Simulation summary

* BaCuAs (P213), (001) surface, 9.9 Å film: LDA electron affinity χ 2.50 eV
* ScCoPdAl (F-43m): PBEsol DOS near EF (about ±0.4 eV) 0.593 states/eV per atom, spin polarization P close to the Fermi level 2.85 %, max. atomic spin moment ms 0.622 μB
* monoclinic WAlO₄ (C2/m), Pb_W, substitution level 1/8: HSE06 calculated largest eigenvalue gap in the neighborhood of the Fermi level 2.230 eV, calculated gap between the highest occupied and lowest unoccupied levels 2.230 eV
* trigonal Zn₃S₂Te (P3m1), I_Te, substitution level 1/4: r2SCAN a 4.017 angstrom, cell length c 9.865 angstrom, average distance from the dopant site to its 4 nearest neighbors 2.810 angstrom, per-atom volume change ΔV/V0 2.453 %
* Ca2Zn3In (Cm), Hg substituting for In, 1 in 4: r2SCAN a 10.70 angstrom, b-axis lattice constant 4.588 angstrom, cell length c 7.386 angstrom, average distance from the dopant site to its 10 nearest neighbors 3.049 angstrom, per-atom volume change ΔV/V0 -0.566 %
* tetragonal YPdAl₅ (P4/mmm), Zn_Pd, substitution level 1/4: HSE06 DOS near EF (about ±0.4 eV) 0.266 states/eV per atom
* PtNb2S4Se2 (C2/m), sheet, 1 layer: r²SCAN+SOC DOS near EF (about ±0.2 eV) 0.169 states/eV per atom
* trigonal TlMnVCl₆(112̄0) (P312), d_slab = 9.5 Å: PBEsol electron affinity χ 5.26 eV
* orthorhombic SrIrIn₂(001) (Cmcm), d_slab = 16.1 Å: r2SCAN calculated energy band gap 0.00 eV
* trigonal TiPdGe (P31m), Ta_Ti, substitution level 1/9: PBEsol DOS near EF (about ±0.4 eV) 0.598 states/eV per atom
* monoclinic MgAu₅Ag₂ (C2/m), Cd_Mg, substitution level 1/4: HSE06 substitutional energy 1.03 eV
* monoclinic ScCr₂Te₄(001) (C2/m), d_slab = 6.1 Å: PBEsol mean distance to the closest neighbouring atom 2.548 angstrom, film thickness t from the outermost nuclear positions 4.458 angstrom, minimum distance between any two atoms 2.328 angstrom
* tetragonal ordered Hf₀.₅Zr₀.₅Ir₂Zn (I4̄m2): MACE-MPA-0 (machine-learned potential) average volume per atom 15.7 Å³/atom
* alpha-SnS (Pnma), Be substituting for Sn, 1 in 16: r2SCAN substitutional energy -0.51 eV
* monoclinic InGa₂P₃ (Pm), As_P (site 6 of 6), substitution level 1/12: r2SCAN a 6.899 angstrom, b-axis lattice constant 3.964 angstrom, cell length c 9.744 angstrom, average distance from the dopant site to its 4 nearest neighbors 2.503 angstrom, per-atom volume change ΔV/V0 0.915 %
* cubic V₃Mo (Fm3̄m): HSE06 DOS near EF (about ±0.4 eV) 1.109 states/eV per atom